{"compound": "InF3(01-12) slab", "system": "reaction In(NMe2)2* + F* + Ga(NMe2)3(g) → In(NMe2)3* + GaF(NMe2)2(g) at a top In atom (originally bonded to 6 F), 1.17 nm² cell", "method": "HSE06-D3(BJ)//r2SCAN+rVV10", "remark": "not checked against measurements; a state may be metastable", "energy change on ligand uptake [eV]": 0.22}
{"compound": "β-ZrF4(100) with one added ZrF4 unit", "system": "reaction ZrCl* + F* + SiCl4(g) → ZrCl2* + SiFCl3(g) at the added Zr atom (originally bonded to 6 F), 1.54 nm² cell", "method": "rev-vdW-DF2//r2SCAN+rVV10", "remark": "not checked against measurements", "energy change on ligand uptake [eV]": -0.18}
{"compound": "LaF3(0001)", "system": "reaction La(OiPr)* + F* + iPrOH(g) → La(OiPr)2* + HF(g) at a top La atom (originally bonded to 9 F), 1.33 nm² cell", "method": "HSE06-D3(BJ)//r2SCAN+rVV10", "remark": "not checked against measurements", "energy change on ligand uptake [eV]": 0.29}
{"compound": "F-covered amorphous Al2O3 (7.2 F atoms/nm²)", "system": "reaction Al(NH3)* + NH3(g) → Al(NH3)2* at a top Al atom (originally bonded to 2 O and 2 F), 1.11 nm² cell", "method": "ωB97M-V//r2SCAN+rVV10", "remark": "not checked against measurements; a state may be metastable; one patch of a glass that a learned potential made; the surface is metastable, as it has a lower form", "energy change on ligand uptake [eV]": -1.27}
{"compound": "alpha-AlF3 (01-12), 5-fold coordinated site", "system": "reaction Al* + F* + CH3SH(g) → Al(SCH3)* + HF(g) at a top Al atom (originally bonded to 5 F), 1.92 nm² cell", "method": "r2SCAN+rVV10", "remark": "not checked against measurements", "energy change on ligand uptake [eV]": 0.73}
{"compound": "fluorinated β-Ga2O3 (010) surface with an F coverage of 11.6 nm⁻²", "system": "reaction Ga* + F* + Htfac(g) → Ga(tfac)* + HF(g) (tfac = trifluoroacetylacetonate) at a top Ga atom (originally bonded to 3 F and 2 O), 1.37 nm² cell", "method": "rev-vdW-DF2//r2SCAN+rVV10", "remark": "not checked against measurements; a state may be metastable; the surface is metastable, as it has a lower form", "energy change on ligand uptake [eV]": -0.59}
{"compound": "adsorbate-free In2O3(111) (bixbyite)", "system": "reaction In(hfac)2* + Hhfac(g) → In(hfac)3* + H* (on O) at a top In atom (originally bonded to 5 O), 1.78 nm² cell", "method": "RPBE//r2SCAN+rVV10", "remark": "not checked against measurements; a state may be metastable; crowded by its periodic images", "energy change on ligand uptake [eV]": 0.24}
{"compound": "adsorbate-free rutile-type TiO2(110)", "system": "reaction Ti(hfac)2* + Hhfac(g) → Ti(hfac)3* + H* (on O) at a top Ti atom (originally bonded to 5 O), 1.15 nm² cell", "method": "HSE06-D3(BJ)//r2SCAN+rVV10", "remark": "not checked against measurements; a state may be metastable; crowded by its periodic images; sensitive to the slab's thickness", "energy change on ligand uptake [eV]": -0.34}
{"compound": "GaF3(01-12) plus one GaF3 unit", "system": "reaction Ga(acac)2* + F* + Hacac(g) → Ga(acac)3* + HF(g) at the added Ga atom (originally bonded to 6 F), 2.01 nm² cell", "method": "r2SCAN+rVV10", "remark": "not checked against measurements; a state may be metastable; crowded by its periodic images", "energy change on ligand uptake [eV]": 0.42}
{"compound": "ZrF4 in the amorphous phase", "system": "reaction ZrCl* + F* + HCl(g) → ZrCl2* + HF(g) at a top Zr atom (originally bonded to 6 F), 1.39 nm² cell", "method": "rev-vdW-DF2//r2SCAN+rVV10", "remark": "not checked against measurements; a state may be metastable; one site of one small amorphous model", "energy change on ligand uptake [eV]": 0.57}
{"compound": "HfF4 in the amorphous phase", "system": "reaction Hf(hfac)* + F* + Hhfac(g) → Hf(hfac)2* + HF(g) at a top Hf atom (originally bonded to 6 F), 1.39 nm² cell", "method": "RPBE//r2SCAN+rVV10", "remark": "not checked against measurements; a state may be metastable; one site of one small amorphous model", "energy change on ligand uptake [eV]": 1.80}
{"compound": "Cu(111) carrying one adatom", "system": "reaction Cu* + Hhfac(g) → Cu(hfac)* + 0.5 H2(g) at the added Cu atom (originally bonded to 3 Cu), 1.37 nm² cell", "method": "r2SCAN+rVV10", "remark": "not checked against measurements", "energy change on ligand uptake [eV]": -1.37}